| formula | space group | case | theory | remark | result |
|---|---|---|---|---|---|
| monoclinic Li8TeSe3O16 | P2, no. 3 | neutral Li vacancy (site 5 of 5), 28-atom cell | HSE06 | - | net spin moment of the cell 1 μB |
| monoclinic Hf5AlSn2 | C2/c, no. 15 | neutral Hf vacancy (15-fold site), 32-atom cell | optB88-vdW | - | density of states within about 0.4 eV of the Fermi level 0.850 states/eV per atom |
| orthorhombic Zr2Zn3 | Fdd2, no. 43 | (100) surface plane, 4.6 Å film | HSE12s | - | calculated band gap 0.0 eV |
| tetragonal SrAgAl6 | P4/mmm, no. 123 | neutral Ag vacancy, 32-atom cell | vdW-DF2 | - | density of states within about 0.4 eV of the Fermi level 0.295 states/eV per atom |
| orthorhombic GaBP2 | Pmc21, no. 26 | Hg incorporated on the Ga sublattice, 1 in 8 | PBEsol | - | substitution energy 1.5 eV |
| triclinic Sc2Ti2N3 | P-1, no. 2 | O incorporated on the N sublattice (next to 4 Sc and 2 Ti), 1 in 15 | HSE12 | - | density of states within about 0.4 eV of the Fermi level 0.256 states/eV per atom |
| orthorhombic Sc4Ga3Si | Pmm2, no. 25 | neutral Si vacancy, 32-atom cell | r²SCAN | - | density of states within about 0.4 eV of the Fermi level 0.743 states/eV per atom |
| monoclinic V5Au | P2/m, no. 10 | - | HISS+SOC | - | calculated band gap 0.0 eV |
| tetragonal ZrTi2Mn | P4/mmm, no. 123 | (110) surface plane, 4.2 Å film | PBEsol | - | density of states within about 0.2 eV of the Fermi level 1.183 states/eV per atom |
| alpha-Ga2O3 | R-3c | Ge substituting for O, 1 in 24 | HSE06 | - | substitution energy 8.3 eV |
| cubic Sc6Sn2O | Fm-3m, no. 225 | (111) surface plane, 20.5 Å film | r²SCAN | - | work function 3.8 eV |
| ZrW2MoS8 | Cm | neutral W vacancy, 24-atom cell | r2SCAN+D3(BJ) | - | mean outward shift of the defect site's first shell of neighbours 0.051 Å; largest shift of a host atom 0.460 Å |
| rhombohedral Cr3Fe | R-3m, no. 166 | (0001) surface plane, 4.8 Å film | PBEsol | - | mean distance to the nearest neighbour 2.214 Å; distance between the film's outermost nuclei 3.559 Å; shortest distance between two atoms 2.124 Å |
| hexagonal Y2Rh3Si | P63/mmc, no. 194 | - | HSE06 | - | density of states within about 0.4 eV of the Fermi level 0.404 states/eV per atom |
| monoclinic Ga2Al2BAs5 | Cm, no. 8 | neutral Al vacancy (site 1 of 2), 30-atom cell, from the pure elements | HSE06 | doubtful: it includes the strain energy of another functional's geometry | formation energy 4.5 eV |
| orthorhombic Hf2ZrIrAu2Al3 | Amm2, no. 38 | (010) surface plane, 5.8 Å film | HSE06 | doubtful: it includes the strain energy of another functional's geometry | surface energy 2.1 J/m2 |
| cubic VNi3Se4 | P-43m, no. 215 | neutral interstitial N, 32-atom cell, from the pure elements | r2SCAN+rVV10 | - | formation energy 0.9 eV |
| NaGeP | P63mc | (11-20) surface, 10.9 Å film | r²SCAN | - | calculated smallest direct gap 0.673 eV |
| tetragonal Hf2CN | P4/nmm, no. 129 | (100) surface plane, 6.4 Å film | r2SCAN+SOC | doubtful: it includes the strain energy of another functional's geometry | surface energy 3.5 J/m2 |
| BaPbI | - | neutral I vacancy in a sheet, 24-atom cell | HSEsol | doubtful | net spin moment of the cell 1 μB |
| Ag4AuSn | C2/m | - | mTASK | - | reflectance at 589 nm 74.58 %; refractive index at 589 nm 1.621; extinction coefficient at 589 nm 4.317; refractive index at 193 nm 1.111; extinction coefficient at 193 nm 1.462 |
| monoclinic Pt2Ni3Si2 | C2/m, no. 12 | - | PBEsol | - | volume 12 Å³/atom |
| ZnSnO3 | Pnc2 | (010) surface, 11.7 Å film | MACE-MPA-0+D3(BJ) (machine-learned potential) | - | surface energy 1.5 J/m2 |
| monoclinic ordered Ta0.125Nb0.875As0.125P0.875 | P2, no. 3 | - | v2-sregTM | - | density of states within about 0.4 eV of the Fermi level 0.247 states/eV per atom |